First-principles data

RPBE run on the Σ5 (210)[001] symmetric tilt grain boundary in fcc Cu, pulled along its normal at 0 K with the lateral lattice held, 30-site bicrystal 3.6 Å across at its narrowest with boundaries 12 Å apart, 450 eV cutoff, strain counted from the clean bicrystal's length, tension positive finished: normal component of stress at 18% extension = 14.8 GPa
r²SCAN run on Σ7 (321)[-111] symmetric tilt grain boundary in fcc Al, pulled along its normal at 0 K with the lateral lattice held, 52-site bicrystal 4.9 Å across at its narrowest with boundaries 14 Å apart, 450 eV cutoff, strain counted from the clean bicrystal's length, tension positive finished: normal component of stress at 16.5% extension = 9.4 GPa
r²SCAN run on interstitial P at the Σ7 (321)[-111] symmetric tilt grain boundary in bcc W, one P atom per 0.38 nm² of boundary, pulled along its normal at 0 K with the lateral lattice held, 60-site bicrystal 5.5 Å across at its narrowest with boundaries 13 Å apart, strain counted from the clean bicrystal's length, tension positive finished: normal component of stress at 0% extension = -10.4 GPa, normal component of stress at 3% extension = 3.2 GPa, normal component of stress at 6% extension = 14.5 GPa, normal component of stress at 9% extension = 23.5 GPa, normal component of stress at 12% extension = 29.3 GPa, normal component of stress at 13.5% extension = 30.5 GPa
RPBE run on Σ = 9 (114) symmetric tilt boundary about [1-10] in bcc molybdenum decorated with interstitial carbon, one C atom per 0.21 nm² of boundary, pulled along its normal at 0 K with the lateral lattice held, 36-site bicrystal 4.5 Å across at its narrowest with boundaries 14 Å apart, strain counted from the clean bicrystal's length, tension positive (remark: not fully relaxed) finished: normal component of stress at 18.75% extension = 22.8 GPa, normal component of stress at 19.5% extension = 21.8 GPa, normal component of stress at 21% extension = 23.2 GPa
r²SCAN run on Σ11 (113)[1-10] symmetric tilt grain boundary in fcc Ir, pulled along its normal at 0 K with the lateral lattice held, 22-site bicrystal 2.7 Å across at its narrowest with boundaries 13 Å apart, 450 eV cutoff, strain counted from the clean bicrystal's length, tension positive (remark: not fully relaxed) finished: normal component of stress at 9% extension = 19.8 GPa
GGA-PBEsol run on the Σ3 (111)[1-10] symmetric tilt grain boundary in CsCl-type IrAl, pulled along its normal at 0 K with the lateral lattice held, 32-site bicrystal 4.2 Å across at its narrowest with boundaries 14 Å apart, 450 eV cutoff, strain counted from the clean bicrystal's length, tension positive finished: normal component of stress at 0% extension = 0.4 GPa, normal component of stress at 3% extension = 10.1 GPa, normal component of stress at 6% extension = 17.3 GPa, normal component of stress at 9% extension = 22.6 GPa, normal component of stress at 12% extension = 26.4 GPa, normal component of stress at 15% extension = 29.0 GPa